Computed values

| compound | space group | system | functional | remark | result |
|---|---|---|---|---|---|
| substitutional N on an O site near the amorphous Al₂O₃/amorphous InGaZn₄O₇ interface | - | 2.3 Å deep in the a-Al₂O₃ layer measured from interface 1, bonded to 4 Al | HISS | one site in one model; a metastable level in HSE06; includes a wider rearrangement of the stack; not converged with the cell's size; its depth differs with its charge; the same calculation in HSE06 missed its lab check | transition level above valence band of amorphous InGaZn4O7 (+3/+2) 2.78 eV; transition level above valence band of amorphous InGaZn4O7 (+2/+1) 2.15 eV |
| an adlayer of atomic F on Al/Cu-terminated θ-CuAl2(101) | - | 1.41 nm² cell | r2SCAN+rVV10//rev-vdW-DF2 | not checked against measurements; the surface itself rearranges; at best metastable in rev-vdW-DF2; lies above a mixture of thinner and denser layers in rev-vdW-DF2 | mean formation energy per adsorbate (8.5 per nm², against F2(g)) -4.44 eV |
| near-interface H interstitial in the o-HfO₂(100)/a-SiO₂ stack | - | 4.0 Å on the HfO₂ (orthorhombic) side of interface 2, bonded to 1 oxygen at charge +1 but to 3 hafnium at charge -2 | TASK | one site in one model; the H stays a proton, with its electrons on the stack's own atoms; the same calculation in HSE06 missed its lab check | effective correlation energy U (charge 0) -3.28 eV |
| ZrSiO₄ | #141 | Al_Si, charge 0, spin 1/2, about Cs symmetry, nucleus: O with 1 Al at 1.82 Å and 2 Zr at 2.22 to 2.36 Å, with the most spin | PBEsol on HSE06 geometries | a lower, rearranged state exists | isotropic ¹⁷O hyperfine coupling a -17.7 MHz; axial ¹⁷O hyperfine coupling b (A∥ = a + 2b) -70.5 MHz; quadrupole coupling eQVzz/h of ¹⁷O -6.91 MHz; net spin on the atom (in its Voronoi cell) 0.487 electrons |
| NbN | #187 | In_Nb, rich limits from the elemental reference phases or the onset of spontaneous vacancy formation, neglecting secondary compound phases | RPBE on r2SCAN geometries | not checked against measurements | solution energy (Nb-rich, In from bulk In) 5.01 eV; solution energy (N-rich, In from bulk In) 3.10 eV |
| amorphous In-Ga-Zn-O (In:Ga:Zn = 10:1:1) | - | O atom (bonded to 4 In at 2.10 to 2.29 Å), quenched structure 7, no defects | HSE06 on r2SCAN geometries | such values missed their lab check; a learned potential made the glass | quadrupole coupling C_Q of ¹⁷O 1.71 MHz |
| Pd_Si defect 3.5 Å beneath the Ni-terminated (100) surface of δ-Ni₂Si | - | b < a < c setting | BEEF-vdW on rescaled rev-vdW-DF2 geometries | the same calculation in rev-vdW-DF2 missed its lab check on pure metals; the clean slab may be magnetic | substitution energy (Pd taken from solid Pd, Si returned to solid Si) 2.17 eV |
| H interstitial near where pseudomorphic Al₀.₅Ga₀.₅N meets the (0001) face of GaN | - | 2.4 Å into the Al0.5Ga0.5N from interface 1, the Ga face, (0001), of GaN against Al0.5Ga0.5N, bonded to 1 N at charge +1, bonded to 1 Al + 2 Ga at charge -1 | HISS | one site in one model; the same calculation in HSE06 missed its lab check | transition level above valence band of GaN (+1/-1) 3.20 eV |
| bond-breaking step MoO₂Cl₂* → MoO₂Cl* + Cl* on silicon-precovered molybdenum (321), 5.4 Si nm⁻² | - | periodic surface cell of 1.11 square nanometres | r2SCAN+rVV10//rev-vdW-DF2 | the same calculation in rev-vdW-DF2 missed its lab check on clean surfaces' barriers; it may split as it lands; the barrier may be too high, as the path starts above the reactants' lowest state | activation barrier from the adsorbed reactant 0.71 eV |
| glassy InGaZnO₄ | - | Ga atom (bonded to 4 O; 3.79 Å from the defect) at an O vacancy with one H 4.0 Å away (charge -1; as H on metal; the missing O was bonded to 1 In, 1 Ga and 1 Zn; the metals nearest to the vacant site are Ga at 1.4 Å, In at 1.7 Å, Zn at 2.2 Å, Zn at 3.3 Å and In at 3.5 Å) | r2SCAN | not checked against measurements; a learned potential made the glass; metals trap two of the electrons, and in HSE06 such forms are almost never as stable as charge +1; without the cell's charged background, about 0.2 eV higher per unit of positive charge; with the core hole its sign may differ | initial-state Ga 1s binding-energy shift (relative to its element's mean in the defect-free film) -0.32 eV; initial-state Ga 1s binding-energy shift (relative to the same atom without the defect) -0.29 eV |
| Ir(111), with a quarter layer of O in fcc hollows (2×2) | - | surface Ir atom (bonded to O and 9 Ir, and to N of the adsorbate; 1.1 Å below the adsorbate-free surface's top heavy atom; one of 2 alike) beside intact adsorbed NH, coverage 0.98 per nm² | RPBE ΔSCF on r2SCAN+rVV10 geometries | - | core-level Ir 4f7/2 binding energy (from the Fermi level, calibrated to one measured line) 61.03 eV; core-level Ir 4f7/2 binding-energy shift (relative to the substrate's own line) 0.22 eV |
| BaSnO₃ | #221 | cubic perovskite, ideal tensile test along [111], cell free to relax under zero stress in the other components | r2SCAN | past the first instability in r2SCAN | transverse strain (perpendicular to the load and to [1-10], at 27.5% tensile strain) -3.8 %; transverse strain (perpendicular to the load and to [1-10], at 30% tensile strain) -3.9 %; transverse strain (perpendicular to the load and to [1-10], at 32.5% tensile strain) -4.1 %; transverse strain (perpendicular to the load and to [1-10], at 35% tensile strain) -4.2 %; transverse strain (perpendicular to the load and to [1-10], at 37.5% tensile strain) -4.3 %; transverse strain (perpendicular to the load and to [1-10], at 40% tensile strain) -4.5 % |
| the aqueous cleavage of the In-O bond of InCl2(H2O)-OIn(OH)2(H2O) (a cluster model of In2O3) by HF | - | 3 further explicit waters, etchant at 1 mol/L, a path on which the metal first binds the new group | ωB97M-V/SMD//B3LYP-D4 | this method missed its lab check; the metal has fewer neighbors than in many solids, so may react far more easily than its film; the metal may hold too few waters; ωB97M-V's barriers on metals are below measured ones; forms with a further bridge, which can be much lower, were left out | Gibbs energy barrier at 25 °C (largest rise from the reactants or any minimum reached first) 36.7 kJ/mol; log10 of the Eyring rate per bond in s⁻¹ (25 °C, 1 mol/L of etchant) 6.4 |
| gas-phase oxidative addition CuCp + CH3OH → CuH(CH3O)Cp | - | - | transition-state theory with Eckart tunneling on CCSD(T)//ωB97X-D3(BJ) | the same calculation in ωB97M-V missed its lab check on rates; may be far slower at low pressure; its basis overbinds saddles with such heavy atoms, so the barrier is probably too low | log10 of the rate constant in cm³ molecule⁻¹ s⁻¹ (100 °C, high-pressure limit) -20.7; log10 of the rate constant in cm³ molecule⁻¹ s⁻¹ (200 °C, high-pressure limit) -19.2; log10 of the rate constant in cm³ molecule⁻¹ s⁻¹ (300 °C, high-pressure limit) -18.2; log10 of the rate constant in cm³ molecule⁻¹ s⁻¹ (400 °C, high-pressure limit) -17.4 |
| Co(CH₂CHCH₂)(CO)₃(g) + 3 O₃(g) → Co(s) + 6 CO₂(g) + (5/2) H₂(g) | - | - | RPBE//rev-vdW-DF2 | this method missed its lab check, putting depositions too far uphill | electronic reaction energy -23.20 eV; reaction free energy with each gas at 1 bar (200 °C) -25.90 eV; reaction free energy with each gas at 1 bar (300 °C) -26.40 eV; reaction free energy with each gas at 1 bar (400 °C) -26.91 eV |
| AlP (F-43m) with Se on 6.25% of the P sites (1.5×10²¹ cm⁻³) | - | periodic array of neutral dopants, at the undoped r2SCAN lattice, no spin-orbit coupling | LAK on r2SCAN geometries | the same calculation in HSE06 missed its lab check | theoretical change in the band gap (undoped host with as many electrons in jellium) -0.013 eV; optical effective mass (undoped host with as many electrons in jellium) 0.483 m_e; unscreened plasma energy (undoped host with as many electrons in jellium) 2.08 eV |